First-principles data

compound	symmetry	system	functional	remark	result
monoclinic AlGaO$_3$	Cc	N atom occupying an O lattice site (next to 1 Al and 2 Ga), 1 in every 24 substituted	DFT (PBEsol)	-	net μ$_{spin}$ per cell 1 μB; largest atomic spin magnetic moment 0.568 μB
monoclinic CrFe$_4$(100) surface	C2/m	5.7 Å slab	MEAM (force field)	-	E$_{surf}$ 2.44 J m⁻²
monoclinic GaO$_3$Sc(100) surface	C2/m	12.5 Å slab	DFT (PBE)	-	VBM depth below vacuum 6.52 eV
monoclinic Ge$_2$SSb$_2$Se$_2$Te$_2$	Cm	-	DFT (PBE)	-	avg. distance from Te to its 5 NNs 3.035 angstrom; avg. distance from S to its 5 NNs 2.896 angstrom
trigonal Co$_5$Ir$_5$Ru$_2$	P3m1	-	DFT (PBEsol)	-	electronic DOS in a window of about ±0.4 eV centered on the Fermi energy 1.179 states/eV per atom; spin polarization near E$_F$ -1.60 %; largest atomic spin magnetic moment 1.604 μB
Si2N2O	Cmc21	(010) surface, 11.1 Å film	DFT (PBE)	-	E$_{surf}$ 1.99 J m⁻²
CsCl-type CoFe(110) surface	-	16.1 Å slab	DFT (PBE)	-	magnetization M 2.26 Bohr magnetons per atom
rhombohedral AlGaO$_4$Zn	R3m	N atom occupying an O lattice site (next to 3 Ga), 25% N doping	DFT (PBE)	-	lattice parameter a 3.177 angstrom; c 26.52 angstrom; avg. dopant–NN distance (3 neighbors) 1.834 angstrom; atomic volume change ΔΩ/Ω$_0$ 3.169 %
CoAuSi2	Pmn21	-	SevenNet-0 (machine-learned potential)	doubtful: it relaxed to a cell whose proportions differ from the given one's by over 8%	ΔE$_f$ -0.16 eV per atom
fluorite-type Al$_2$Cu	-	-	r2SCAN meta-GGA	-	lattice parameter a 5.733 angstrom
trigonal AuCuIn$_2$	P$\bar{3}$m1	-	PET-OMat-S (machine-learned potential)	-	ΔE$_f$ -0.12 eV per atom
orthorhombic C$_2$VW	Pmm2	Cr atom occupying a vanadium lattice site, 25% Cr doping	r2SCAN meta-GGA	doubtful	electronic DOS in a window of about ±0.4 eV centered on the Fermi energy 0.503 states/eV per atom
triclinic In$_4$N$_2$PSb	P1	neutral N vacancy defect (site 1 of 2), 32-site supercell, all Δμ = 0 relative to the elemental phases	MACE-MPA-0 (machine-learned potential)	-	formation energy -0.68 eV
Co2HfSi2	I4/mmm	Ge substituting for Si, 1 in 10	DFT (PBEsol)	-	electronic DOS in a window of about ±0.4 eV centered on the Fermi energy 0.558 states/eV per atom
monoclinic AsBi$_2$O$_8$V	C2	-	HSE06 hybrid DFT	-	theoretical largest eigenvalue gap in the neighborhood of the Fermi level 3.617 eV; theoretical energy separation between the highest filled and lowest empty states 3.617 eV
trigonal Bi$_2$PbSn(11$\bar{2}$0) surface	P3m1	10.1 Å slab	DFT (PBE)	-	E$_{surf}$ 0.29 J m⁻²